Formula  Space group  Functional  Mixing enthalpy with respect to F-43m MgIrRhAl and F-43m CdIrRhAl [meV per atom]
Mg3CdIr4Rh4Al4  P-43m, No. 215  DFT (r2SCAN)  1.810
MgCd3Ir4Rh4Al4  P-43m, No. 215  DFT-PBEsol  0.359
MgCdIr2Rh2Al2  P-4m2, No. 115  DFT (r2SCAN)  2.122